{"compound": "trigonal LaZrSbO6(11-20) slab", "space_group": "No. 149", "system": "t_film = 10.8 Å", "method": "HSE12s", "E_vac − E_CBM [eV]": 3.3}
{"compound": "orthorhombic ordered Cs0.2Rb0.8I(001) slab", "space_group": "No. 71", "system": "t_film = 13.0 Å", "method": "PBEsol", "E_vac − E_CBM [eV]": 1.7}
{"compound": "tetragonal Mg3BN3(110) slab", "space_group": "No. 123", "system": "t_film = 6.5 Å", "method": "PBEsol", "E_vac − E_CBM [eV]": 3.3}
{"compound": "monoclinic ordered In0.6Ga0.4P(100) slab", "space_group": "No. 5", "system": "t_film = 13.5 Å", "method": "LDA", "E_vac − E_CBM [eV]": 3.7}
{"compound": "orthorhombic Ag2SiSe3(100) slab", "space_group": "No. 36", "system": "t_film = 18.0 Å", "method": "HLE16", "E_vac − E_CBM [eV]": 5.2}
{"compound": "orthorhombic HPN2(100) slab", "space_group": "No. 19", "system": "t_film = 9.3 Å", "method": "r2SCAN", "E_vac − E_CBM [eV]": 3.5}
{"compound": "hexagonal CdO(0001) slab", "space_group": "No. 176", "system": "t_film = 3.7 Å", "method": "HSE06", "E_vac − E_CBM [eV]": 3.9}
{"compound": "orthorhombic SrO2(100) slab", "space_group": "No. 71", "system": "t_film = 10.5 Å", "method": "HSE06", "E_vac − E_CBM [eV]": 0.8}
{"compound": "monoclinic ScSbSe3", "space_group": "No. 11", "system": "two-dimensional crystal, 2 layers thick", "method": "r2SCAN+D3(BJ)", "E_vac − E_CBM [eV]": 4.6}
{"compound": "monoclinic Nb2Sn3S7Se3", "space_group": "No. 8", "system": "two-dimensional crystal, layer count 1", "method": "SG4", "E_vac − E_CBM [eV]": 5.4}
{"compound": "orthorhombic BiPO4(100) slab", "space_group": "No. 63", "system": "t_film = 3.5 Å", "method": "PBEsol", "E_vac − E_CBM [eV]": 4.1}
{"compound": "orthorhombic CdZn2Te3(100) slab", "space_group": "No. 36", "system": "t_film = 6.6 Å", "method": "GAM", "E_vac − E_CBM [eV]": 3.4}
{"compound": "monoclinic Ca2NbN3(001) slab", "space_group": "No. 15", "system": "t_film = 10.5 Å", "method": "PBEsol", "E_vac − E_CBM [eV]": 1.9}
{"compound": "KGeF3", "system": "thin film exposing the (100) face, film thickness ~14 Å, plane indexed on the ordered lattice, Rb replacing the outermost K atoms", "method": "r2SCAN", "E_vac − E_CBM [eV]": 1.0}
{"compound": "trigonal GeP", "space_group": "No. 164", "system": "two-dimensional crystal, layer count 1", "method": "TASK", "E_vac − E_CBM [eV]": 4.1}
{"compound": "Pb2FeTaO6", "space_group": "I4/m", "system": "(100) surface, 11.2 Å film", "method": "rMS-RPBEl", "remark": "not the ground state", "E_vac − E_CBM [eV]": 4.2}